Simulation summary

Calculations on an In atom (bonded to 6 O; 2.68 Å from the defect) at interstitial H (charge -1; as a hydroxyl; nearest metals Ga at 2.3 Å, In at 2.7 Å, In at 2.7 Å, Zn at 3.1 Å and In at 3.2 Å) in amorphous oxide with a metal composition of In:Ga:Zn = 3:1:2 with HSE06 on r2SCAN geometries (remark: such values missed their lab check, which had only other elements; a learned potential made the glass; metals trap two of the electrons, and in HSE06 such forms are almost never as stable as charge +1; includes a lasting rearrangement of the glass) yield a ¹¹⁵In NQCC (C_Q) of 189 MHz.
Calculations on an In atom (bonded to 6 O at 2.03 to 2.33 Å) in amorphous oxide with a metal composition of In:Ga:Zn = 4:2:3 (quenched, defect-free, sample ID 4) with HSE06 on r2SCAN geometries (remark: such values missed their lab check, which had only other elements; a learned potential made the glass) yield a ¹¹⁵In NQCC (C_Q) of 285 MHz.
Calculations on an In atom (bonded to 5 O; to 6 O without the defect; 2.60 Å from the defect) at an O vacancy holding one H (charge +1; as H on metal; the missing O was bonded to 1 In and 3 Zn; nearest metals Zn at 1.9 Å, Zn at 2.3 Å, In at 2.6 Å, Zn at 2.9 Å and Ga at 3.2 Å) in a-InGaZnO4 (cooling rate 270 K/ps) with LAK on r2SCAN geometries (remark: such values missed their lab check, which had only other elements; a learned potential made the glass; includes a lasting rearrangement of the glass) yield a ¹¹⁵In NQCC (C_Q) of 203 MHz.
Calculations on an In atom (bonded to 5 O; 3.64 Å from the defect) at an O vacancy (charge +2; the missing O was bonded to 3 In; nearest metals In at 2.2 Å, In at 2.4 Å, In at 2.6 Å, In at 3.2 Å and In at 3.6 Å) in glassy In2O3 with LAK on r2SCAN geometries (remark: such values missed their lab check, which had only other elements; a learned potential made the glass) yield a ¹¹⁵In NQCC (C_Q) of -229 MHz.
Calculations on an In atom (bonded to 5 O at 2.08 to 2.26 Å) in amorphous InGaO_x (In/Ga = 1/1) (quenched, defect-free, sample ID 2) with LAK on r2SCAN geometries (remark: such values missed their lab check, which had only other elements; a learned potential made the glass) yield a ¹¹⁵In NQCC (C_Q) of 183 MHz.
With LAK on r2SCAN geometries, we obtain for an In atom (bonded to 7 O at 2.17 to 2.63 Å) in amorphous oxide with a metal composition of In:Ga:Zn = 4:1:1 (quenched, defect-free, sample ID 4) (remark: such values missed their lab check, which had only other elements; a learned potential made the glass; the sign means little, as η is near 1) a ¹¹⁵In NQCC (C_Q) of 157 MHz.
With HSE06 on r2SCAN geometries, we obtain for an In atom (with a share of the trapped electrons; neighbours O at 2.17, 2.19, 2.20 and 2.42 Å; nearest metal Ga at 3.16 Å; 1.92 Å from the defect) at an O vacancy (charge 0; the missing O was bonded to 1 In, 1 Ga and 1 Zn; nearest metals In at 1.9 Å, Zn at 2.0 Å, Ga at 2.0 Å, Zn at 3.2 Å and Zn at 3.3 Å) in amorphous oxide with a metal composition of In:Ga:Zn = 1:1:4 (remark: such values missed their lab check, which had only other elements; a learned potential made the glass; it may ionize in a larger cell; the sign means little, as η is near 1) a ¹¹⁵In NQCC (C_Q) of -159 MHz and an electric-field-gradient (EFG) asymmetry η of 0.87.
Calculations on an In atom (bonded to 4 O; 3.94 Å from the defect) at an O vacancy (charge +2; the missing O was bonded to 3 In and 1 Zn; nearest metals Zn at 2.1 Å, In at 2.2 Å, In at 2.3 Å, In at 2.3 Å and Ga at 3.4 Å) in amorphous oxide with a metal composition of In:Ga:Zn = 10:1:1 with HSE06 on r2SCAN geometries (remark: such values missed their lab check, which had only other elements; a learned potential made the glass) yield a ¹¹⁵In NQCC (C_Q) of -324 MHz.